An ordered monolayer of the thiol C10H5F17S (R-SH → RS* + ½ H2, R = 1H,1H,2H,2H-perfluorodecyl) on bare CoSi2(111), ending in a Si-Co-Si trilayer (molecular coverage 2.34 nm⁻², 2 per periodic cell) was studied in rev-vdW-DF2 (remark: this kind of calculation missed its lab check; such changes were mostly too negative), where its Φ_coated − Φ_uncoated equals -0.33 eV.

Within DD-r2SCAN, the H interstitial adjacent to Fe on the Ga site (H(i)–Fe(Ga)) in gallium mononitride (GaN) (spin magnetic moments of 5 and 4 μB in charge states +1 and 0, respectively, metastable in charge state 0) (remark: a lower electronic state was found; such values missed their lab check) is found to have an emission linewidth at 0 K for electron capture by the +1 charge state of 0.45 eV and a spectral width of the emission at T = 0 K (h⁺ capture, initial q = 0) of 0.36 eV.

Within r2SCAN+rVV10 on rescaled rev-vdW-DF2 geometries, interstitial N in the Mo(111) subsurface (adsorbate density 5.8 N nm⁻² (3/cell), lowest-energy position of the weakest-bound atom for depths from 2.15 to 4.3 Å, remaining adsorbates on the surface) (remark: the same calculation in rev-vdW-DF2 missed its lab check on pure metals) is found to have a ΔE vs. N(ads) of 1.58 eV.

*HCN → *CH + *N on Ni2Al3(10-11) (Al-terminated) was studied in harmonic transition-state theory on rev-vdW-DF2 (remark: this method missed its lab check on barriers), where its 200 °C forward rate constant, log10(k/s⁻¹) equals -1.0, its 300 °C forward rate constant, log10(k/s⁻¹) equals 1.5, its 400 °C forward rate constant, log10(k/s⁻¹) equals 3.3, its log10(k_rev/s⁻¹) at 300 °C, per site at unit coverages equals -15.8 and its common logarithm of the reaction probability per molecule striking the surface from the gas at 300 °C equals 0.0.

An F atom (in CF; bonded to C) of reacted CF2 (split into CF (on O and Zr) and F (on Zr)) on bare monoclinic ZrO2(-111) (coverage 0.75 per nm²) was studied in r2SCAN+rVV10 (remark: other products may be lower), where its r(F-C) equals 1.34 Å and its Δz above the uppermost heavy atom of the adsorbate-free surface equals 2.2 Å.

Within r²SCAN, the Al-for-Si substitution in the near-interface region of SiO2 on polar-oriented 4H-SiC (1.3 Å into the amorphous SiO2 from interface 2, the C face, (000-1), of 4H-SiC against SiO2, at a site bonded to 1 C + 3 O, Fermi level at the VBM of 4H-SiC, against fcc Al and Si) (remark: one site in one model; not checked against measurements) is found to have a formation energy, charge state +1 of 2.41 eV, a formation energy, charge state 0 of 1.94 eV and a formation energy, charge state -1 of 2.02 eV.

Within RPBE//rev-vdW-DF2, H2O adsorbed on Ru(10-15) precovered with 1.8 (EtCp) per nm² (1.69 nm² cell) (remark: the same calculation in rev-vdW-DF2 missed its lab check on clean surfaces) is found to have an energy of adsorption (negative = exothermic) of -0.06 eV.

iPrOH adsorbed on bare In0.5Ga0.5As(110) (coverage 0.69 per nm², intact) was studied in r2SCAN+rVV10 (remark: this method missed its lab check; the alloy is an ordered stand-in), where its adsorption energy, defined as E(adsorbate/surface) − E(surface) − E(free adsorbate) equals -1.14 eV.